DFT results

clathrate-II Na<sub>2</sub>CsGe<sub>17</sub> by r2SCAN -> CIELAB lightness L* 69, a* value -4, b* -8, metric chroma C*<sub>ab</sub> 9
platinum ditelluride [P6<sub>3</sub>mc] by r2SCAN+rVV10 -> CIELAB lightness L* 77, a* value 2, b* -5, metric chroma C*<sub>ab</sub> 5
Ca4CuIn [C2/c] by r2SCAN -> CIELAB lightness L* 85, a* value -2, b* 8, metric chroma C*<sub>ab</sub> 8
InCu<sub>2</sub>Ba<sub>2</sub> [C2/c] by r2SCAN -> CIELAB lightness L* 81, a* value 1, b* 13, metric chroma C*<sub>ab</sub> 13
Pd<sub>5</sub>Se<sub>8</sub> [F-43m] by r2SCAN -> CIELAB lightness L* 78, a* value 5, b* 1, metric chroma C*<sub>ab</sub> 5
Rh3ZnAl2 [P4/mmm] by r2SCAN -> CIELAB lightness L* 76, a* value 0.00, b* 1, metric chroma C*<sub>ab</sub> 1
Hf<sub>4</sub>GaSe<sub>8</sub> [R-3m] by r2SCAN+rVV10 -> CIELAB lightness L* 68, a* value -6, b* -3, metric chroma C*<sub>ab</sub> 7
Ag<sub>2</sub>Pd<sub>7</sub>La<sub>3</sub> [R-3m] by r2SCAN -> CIELAB lightness L* 79, a* value 1, b* 1, metric chroma C*<sub>ab</sub> 2
Al<sub>2</sub>AuZr<sub>2</sub> [P4/mbm] by r2SCAN -> CIELAB lightness L* 77, a* value 1, b* -1, metric chroma C*<sub>ab</sub> 2
SnPtTm [P-62m] by r2SCAN -> CIELAB lightness L* 76, a* value 1, b* 8, metric chroma C*<sub>ab</sub> 8
TiNbAlC [P-6m2] by r2SCAN -> CIELAB lightness L* 72, a* value 4, b* -3, metric chroma C*<sub>ab</sub> 5
Ag<sub>9</sub>Ca<sub>2</sub>Sr [R-3m] by r2SCAN -> CIELAB lightness L* 93, a* value -1, b* 6, metric chroma C*<sub>ab</sub> 6
Al<sub>2</sub>Ca<sub>3</sub>Ge<sub>2</sub> [Immm] by r2SCAN -> CIELAB lightness L* 73, a* value 0.00, b* 0.00, metric chroma C*<sub>ab</sub> 0.00
Y<sub>4</sub>LaAs<sub>5</sub> [C2/m] by r2SCAN+rVV10 -> CIELAB lightness L* 66, a* value 2, b* 0.00, metric chroma C*<sub>ab</sub> 2
RhMo<sub>2</sub>Nb<sub>3</sub> [P4/mmm] by r2SCAN -> CIELAB lightness L* 86, a* value 0.00, b* 9, metric chroma C*<sub>ab</sub> 9
AlZn<sub>5</sub>Ca<sub>6</sub> [Cmmm] by r2SCAN -> CIELAB lightness L* 78, a* value -5, b* -5, metric chroma C*<sub>ab</sub> 7
V6PdGa [Pm-3] by r2SCAN -> CIELAB lightness L* 83, a* value 0.00, b* 4, metric chroma C*<sub>ab</sub> 4
Ir<sub>4</sub>Ba<sub>3</sub>Ge<sub>4</sub> [I-43m] by r2SCAN -> CIELAB lightness L* 71, a* value 1, b* 3, metric chroma C*<sub>ab</sub> 3
Ga<sub>4</sub>AuNi<sub>3</sub>La<sub>2</sub> [P-4m2] by r2SCAN -> CIELAB lightness L* 79, a* value 3, b* 7, metric chroma C*<sub>ab</sub> 8
DyAu3Al7 [R-3c] by r2SCAN -> CIELAB lightness L* 81, a* value 0.00, b* 0.00, metric chroma C*<sub>ab</sub> 0.00
InCuMg [P-62m] by r2SCAN -> CIELAB lightness L* 88, a* value -1, b* -4, metric chroma C*<sub>ab</sub> 4
InNi<sub>2</sub>Te [Pbcm] by r2SCAN -> CIELAB lightness L* 78, a* value 0.00, b* 5, metric chroma C*<sub>ab</sub> 5
Sc<sub>2</sub>CaSe<sub>3</sub> [Immm] by r2SCAN -> CIELAB lightness L* 38, a* value 27, b* -5, metric chroma C*<sub>ab</sub> 28
ZnSm [Pm-3m] by r2SCAN -> CIELAB lightness L* 78, a* value 1, b* 1, metric chroma C*<sub>ab</sub> 2